formula; symmetry; case; functional; result
AlIn₄PSb₄; Imm2; (100)-oriented surface, 8.9 Å thick film; HSE06; "average nearest-neighbor distance 2.647 Å; slab thickness between the outermost nuclei 7.611 Å; shortest nearest-neighbor distance 2.346 Å"
Sn₂Nb; I4/mcm; (101)-oriented surface, 8.6 Å thick film; r2SCAN; "average nearest-neighbor distance 2.784 Å; slab thickness between the outermost nuclei 7.160 Å; shortest nearest-neighbor distance 2.684 Å"
AuCuCs₂Cl₆; I4/mmm; (100)-oriented surface, 3.6 Å thick film; HSE06; "average nearest-neighbor distance 2.495 Å; slab thickness between the outermost nuclei 3.231 Å; shortest nearest-neighbor distance 2.099 Å"
Pt2ZnSi2; C2/m; (110) surface, 16.5 Å film; PBEsol; "average nearest-neighbor distance 2.425 Å; slab thickness between the outermost nuclei 15.46 Å; shortest nearest-neighbor distance 2.335 Å"
Zn₄RuLa₂; P4/nmm; (100)-oriented surface, 3.5 Å thick film; r2SCAN; "average nearest-neighbor distance 2.601 Å; slab thickness between the outermost nuclei 2.507 Å; shortest nearest-neighbor distance 2.465 Å"
NiCu; C2/m; (001) surface, 4.2 Å film; PBEsol; "average nearest-neighbor distance 2.413 Å; slab thickness between the outermost nuclei 3.058 Å; shortest nearest-neighbor distance 2.408 Å"
CoPt2Ni; -; (100) film, about 9 Å thick ({110} on the underlying tetragonal axes), with Ru for the outermost Pt; PBEsol; "average nearest-neighbor distance 2.537 Å; vertical distance between the top and bottom atoms 7.484 Å; nearest-neighbor distance between a substituted site and the rest of the film 2.551 Å"
iridium; -; (0001)-oriented slab, approximately 13 Å thick, with Ru on the outermost Ir sites; PBEsol; "average nearest-neighbor distance 2.644 Å; vertical distance between the top and bottom atoms 10.86 Å; nearest-neighbor distance between a substituted site and the rest of the film 2.611 Å"
IrY₂Si₂; C2/m; (010)-oriented surface, 8.3 Å thick film; r2SCAN; "average nearest-neighbor distance 2.578 Å; slab thickness between the outermost nuclei 6.706 Å; shortest nearest-neighbor distance 2.284 Å"
Zr₂Ge; P-62m; (10-10)-oriented surface, 19.2 Å thick film; r2SCAN; "average nearest-neighbor distance 2.789 Å; slab thickness between the outermost nuclei 17.59 Å; shortest nearest-neighbor distance 2.700 Å"
W₂Ta₅; R-3m; (0001)-oriented surface, 13.0 Å thick film; r2SCAN; "average nearest-neighbor distance 2.694 Å; slab thickness between the outermost nuclei 11.63 Å; shortest nearest-neighbor distance 2.597 Å"
Yb3Co; Pnma; (100) surface, 14.3 Å film; r2SCAN; "average nearest-neighbor distance 2.741 Å; slab thickness between the outermost nuclei 13.51 Å; shortest nearest-neighbor distance 2.598 Å"